First-principles data

Crystal & Symmetry & System & Theory & Remark & Result \\
\hline
Nb$_{11}$W & Immm, orthorhombic & +0.75% uniaxial strain parallel to [010] & r²SCAN & - & density of states N(E) averaged over approximately E$_{F}$ ± 0.4 eV 1.277 states/eV per atom; strain energy per atom 0.161 meV per atom; uniaxial stress (tension positive) 0.380 GPa \\
La$_{2}$In$_{2}$Ge$_{2}$O & I4/mmm, tetragonal & - & GGA-PBEsol & - & C$_{33}$ 158.2 GPa; C$_{44}$ 24.22 GPa; Voigt-Reuss-Hill Poisson ratio ν$_{VRH}$ 0.272; polycrystalline P-wave velocity 4.108 km/s; polycrystalline shear wave velocity 2.298 km/s; Debye temperature from elastic wave velocities 267.6 K \\
MgRhNiIn & F$\bar{4}$3m, cubic & - & GGA-PBEsol & - & average volume per atom 14.9 Å3/atom \\
1T-niobium(IV) telluride & - & -1.6% uniaxial strain parallel to [11$\bar{2}$0] & optB88-vdW & - & density of states N(E) averaged over approximately E$_{F}$ ± 0.2 eV 0.701 states/eV per atom; average v$_{F}$ 4.068 10⁵ m/s; strain energy per atom 1.923 meV per atom; uniaxial stress (tension positive) -1.371 GPa \\
Ca$_{2}$PdAu$_{3}$In$_{2}$ & P3m1, trigonal & external pressure of 1 GPa & GGA-PBEsol & - & average volume per atom 20.9 Å3/atom \\
Sr$_{2}$ScNbO$_{6}$ & Fm$\bar{3}$m, cubic & - & SevenNet-l3i5 (machine-learned potential) & - & lowest zone-center optical phonon frequency (negative if imaginary) -146.4 1/cm \\
Mg2CdZnO4 & P3m1 & - & vdW-DF-cx & - & average volume per atom 13.3 Å3/atom \\
Cu$_{2}$HgSiSe$_{4}$ & I$\bar{4}$2m, tetragonal & - & DFT-LDA & - & average volume per atom 21.5 Å3/atom \\
Ti2AlO & P63/mmc & - & GGA-PBEsol & - & average volume per atom 12.6 Å3/atom \\
Cd$_{3}$HgS$_{3}$Se & P4/mmm, tetragonal & - & r²SCAN & doubtful: two programs disagree under PBEsol & optical extinction coefficient at a wavelength of 589 nm 0.285 \\
CdTiCl$_{6}$ & R$\bar{3}$, rhombohedral & - & HSE06+BSE & - & median optical transition energy 5.663 eV \\
PN$_{2}$Cl$_{5}$ & P1, triclinic & - & r²SCAN+D4 & doubtful & average electron effective mass 3.32 m_0 \\